Simulation summary

Within LAK on r2SCAN geometries, an O atom (bonded to 2 In and 1 Zn at 1.97 to 2.04 Å) in amorphous In-Zn oxide (In:Zn = 2:1) (defect-free, quenched sample 3) (remark: such values missed their lab check; a learned potential made the glass) is found to have a quadrupole coupling C_Q of ¹⁷O of -2.31 MHz. A Te-for-O substitution in bixbyite indium(III) oxide [Ia-3, no. 206] (net spin 0 μB at charge +6 and 1 μB at charge +5, in a metastable form at charge +6) was studied in DFT (r2SCAN) (remark: it has rearranged away from the named sites; a lower state was found; one charge is never the lowest (negative U); an unsure charge correction; one vibration describes it poorly; from an extrapolated curve; such values missed their lab check), where its Huang Rhys factor (charge +5, from the geometry of charge +6) equals 56. Within r2SCAN+rVV10, the reaction Si-O + H2 → Si-H + H-O of one molecule with one Si-O bond in Al2SiO5 (amorphous) (at one 1.57 Å bond picked for a low transition state, with the attacked Si bonded to 4 O, and the leaving O to 1 Si and 1 Al at an angle of 121° to the bond, at the transition state) (remark: a learned potential made the glass; other bonds change too; the attacked bond doesn't fully break) is found to have an imaginary wavenumber with the rest of the glass held still of 588 cm-1, a distance from the attacked Si to the leaving O of 1.68 Å, a distance from the attacked Si to the molecule's attacking H of 2.16 Å, a distance from the molecule's attacking H to the transferred H of 1.25 Å and a distance from the leaving O to the transferred H of 1.08 Å. Al(CH3CH(CH2)CH3)2Cl adsorbed on the Al-terminated NiAl(100) surface was studied in optB88-vdW//rev-vdW-DF2 (remark: the same calculation in rev-vdW-DF2 missed its lab check), where its adsorption energy (negative if bound) equals -2.41 eV and its formation energy (against Al(s), CH4(g), HCl(g) and H2(g)) equals 1.36 eV. A vacancy on the Mg sublattice complexed with a N-for-O substitution in magnesium oxide (MgO) (charge +1, spin 1, about Cs symmetry) was studied in PBEsol on HSE06 geometries (remark: such values missed their lab check; not corrected for spin contamination), where its zero-field splitting D (spin-spin part only) equals 32883 MHz and its size of the zero-field splitting E (spin-spin part only) equals 213 MHz. Within RPBE//rev-vdW-DF2, the transfer of one hydrogen atom from HCOOH* to the surface, leaving COOH*, on Mo(321) initially covered with 2.4 Cp rings/nm² (1.67 nm² cell) (remark: the layer has a lower arrangement that the search missed; the barrier may be far too high, as the path may not begin at the reactant's lowest pose; the clean surface's cell may differ in width) is found to have an energy of the transition state less that on the clean surface, both relative to the gas of 0.77 eV. A Si atom (in ClH2Si; bonded to 2 H and Cl, and to 2 O of the surface) of the adsorbed product of the step O-H* + SiH2Cl2 → O-SiH2Cl* + HCl on hydroxylated m-ZrO2(-111) at a bridging OH coverage of 4.5 nm⁻² (coverage 0.75 per nm²) was studied in HSE06 ΔSCF on r2SCAN+rVV10 geometries (remark: not checked against measurements; the product may have lower forms), where its core-level Si 2p3/2 binding-energy shift (relative to Si bonded to 2 H and 2 Cl in gaseous SiH2Cl2) equals -2.64 eV. Ru(Me-amd) adsorbed on Al/Ru-terminated RuAl(110) (Me-amd: N,N'-dimethylacetamidinate) was studied in r2SCAN+rVV10//rev-vdW-DF2 (remark: the same calculation in rev-vdW-DF2 missed its lab check; the slab's lower magnetic state isn't used), where its formation energy (against Ru(s), CH4(g), NH3(g) and H2(g)) equals 4.64 eV.